Computed values

compound  space group  system  functional  remark  result
Nb2C  No. 58  -  PBEsol+DMFT  -  largest lasting moment of a d shell in the paramagnet 0.000 μB; largest instantaneous moment of a d shell 1.688 μB; mass enhancement of the quasiparticles 1.076
CoTe5  P2/m  -  PBEsol+DMFT  -  largest lasting moment of a d shell in the paramagnet 0.344 μB; largest instantaneous moment of a d shell 1.358 μB; mass enhancement of the quasiparticles 1.283
WPd3  No. 194  -  PBEsol+DMFT  -  largest lasting moment of a d shell in the paramagnet 0.002 μB; largest instantaneous moment of a d shell 0.794 μB; mass enhancement of the quasiparticles 1.018
Fe3In  Pm-3m  -  PBEsol+DMFT  -  largest lasting moment of a d shell in the paramagnet 2.097 μB; largest instantaneous moment of a d shell 2.488 μB
Zr3V3C5N  No. 123  lattice parameters set to Ti3V3C5N values  PBEsol+DMFT  -  largest lasting moment of a d shell in the paramagnet 0.465 μB; largest instantaneous moment of a d shell 1.805 μB; mass enhancement of the quasiparticles 1.262
Ti6In2O  No. 164  -  PBEsol+DMFT  -  largest lasting moment of a d shell in the paramagnet 0.292 μB; largest instantaneous moment of a d shell 1.669 μB; mass enhancement of the quasiparticles 1.377
CaRhP  No. 194  -  PBEsol+DMFT  -  largest lasting moment of a d shell in the paramagnet 0.075 μB; largest instantaneous moment of a d shell 1.115 μB; mass enhancement of the quasiparticles 1.067
Ti3MoSi2  Fmm2  -  PBEsol+DMFT  -  largest lasting moment of a d shell in the paramagnet 0.132 μB; largest instantaneous moment of a d shell 1.766 μB; mass enhancement of the quasiparticles 1.160
RhPt2Mg3  No. 123  -  PBEsol+DMFT  -  largest lasting moment of a d shell in the paramagnet 0.033 μB; largest instantaneous moment of a d shell 0.968 μB; mass enhancement of the quasiparticles 1.033
MoGe  No. 129  -  PBEsol+DMFT  -  largest lasting moment of a d shell in the paramagnet 0.052 μB; largest instantaneous moment of a d shell 1.738 μB; mass enhancement of the quasiparticles 1.091
CaTiIr2Ge  No. 119  -  PBEsol+DMFT  -  largest lasting moment of a d shell in the paramagnet 0.103 μB; largest instantaneous moment of a d shell 1.574 μB; mass enhancement of the quasiparticles 1.049
Ga2FeAsS3  No. 8  -  PBEsol+DMFT  not the ground state  largest lasting moment of a d shell in the paramagnet 3.213 μB; largest instantaneous moment of a d shell 3.328 μB
MgTiPdIn  No. 216  -  PBEsol+DMFT  -  largest lasting moment of a d shell in the paramagnet 0.301 μB; largest instantaneous moment of a d shell 1.738 μB; mass enhancement of the quasiparticles 1.244
Mn2Co3Al  No. 65  under biaxial strain of +2.25% in the (100) plane, other dimensions fixed  PBEsol+DMFT  -  largest lasting moment of a d shell in the paramagnet 3.345 μB; largest instantaneous moment of a d shell 3.548 μB
Cr2Fe  No. 164  pressure: 2.5 GPa  PBEsol+DMFT  -  largest lasting moment of a d shell in the paramagnet 1.454 μB; largest instantaneous moment of a d shell 2.232 μB
Mn2CoSn  No. 216  biaxially strained by -2% in the (111) plane  PBEsol+DMFT  -  largest lasting moment of a d shell in the paramagnet 3.502 μB; largest instantaneous moment of a d shell 3.664 μB
VMo2CrO6  R3  -  PBEsol+DMFT  -  largest lasting moment of a d shell in the paramagnet 0.446 μB; largest instantaneous moment of a d shell 1.866 μB; mass enhancement of the quasiparticles 1.483
Mn2Sb  P4/nmm  -  PBEsol+DMFT  not the ground state  largest lasting moment of a d shell in the paramagnet 3.027 μB; largest instantaneous moment of a d shell 3.307 μB
ZrNi2As2  No. 164  -  PBEsol+DMFT  -  largest lasting moment of a d shell in the paramagnet 0.074 μB; largest instantaneous moment of a d shell 0.996 μB; mass enhancement of the quasiparticles 1.245
Hf3NbGa2N2  No. 156  -  PBEsol+DMFT  -  largest lasting moment of a d shell in the paramagnet 0.115 μB; largest instantaneous moment of a d shell 1.696 μB; mass enhancement of the quasiparticles 1.048
Zr3RuPd2Al3  No. 189  -  PBEsol+DMFT  -  largest lasting moment of a d shell in the paramagnet 0.053 μB; largest instantaneous moment of a d shell 1.455 μB; mass enhancement of the quasiparticles 1.016
Ni3C  R-3c  -  PBEsol+DMFT  -  largest lasting moment of a d shell in the paramagnet 0.057 μB; largest instantaneous moment of a d shell 1.051 μB; mass enhancement of the quasiparticles 1.353
TiIn6  No. 225  lattice parameters set to ZrIn6 values  PBEsol+DMFT  -  largest lasting moment of a d shell in the paramagnet 0.359 μB; largest instantaneous moment of a d shell 1.744 μB; mass enhancement of the quasiparticles 1.142
TaNbSi3C5  No. 156  pressure: 4.5 GPa  PBEsol+DMFT  -  largest lasting moment of a d shell in the paramagnet 0.098 μB; largest instantaneous moment of a d shell 1.626 μB; mass enhancement of the quasiparticles 1.026
Mo2GeN  No. 194  -  PBEsol+DMFT  -  largest lasting moment of a d shell in the paramagnet 0.241 μB; largest instantaneous moment of a d shell 1.757 μB; mass enhancement of the quasiparticles 1.193
NiGaAs  No. 129  -  PBEsol+DMFT  -  largest lasting moment of a d shell in the paramagnet 0.055 μB; largest instantaneous moment of a d shell 0.963 μB; mass enhancement of the quasiparticles 1.134
Ti4CN2O  No. 10  -  PBEsol+DMFT  -  largest lasting moment of a d shell in the paramagnet 0.096 μB; largest instantaneous moment of a d shell 1.463 μB; mass enhancement of the quasiparticles 1.178
LaNiSi  No. 109  -  PBEsol+DMFT  -  largest lasting moment of a d shell in the paramagnet 0.068 μB; largest instantaneous moment of a d shell 1.009 μB; mass enhancement of the quasiparticles 1.150
Rb2PdAuF6  No. 225  -  PBEsol+DMFT  -  largest lasting moment of a d shell in the paramagnet 1.144 μB; largest instantaneous moment of a d shell 1.568 μB; mass enhancement of the quasiparticles 3.372
KRhS2  No. 166  -  PBEsol+DMFT  -  largest lasting moment of a d shell in the paramagnet 0.009 μB; largest instantaneous moment of a d shell 1.150 μB
NaRhSe2  No. 164  -  PBEsol+DMFT  -  largest lasting moment of a d shell in the paramagnet 0.018 μB; largest instantaneous moment of a d shell 1.165 μB
AuCoTe2  No. 194  -  PBEsol+DMFT  -  largest lasting moment of a d shell in the paramagnet 0.145 μB; largest instantaneous moment of a d shell 1.299 μB; mass enhancement of the quasiparticles 1.245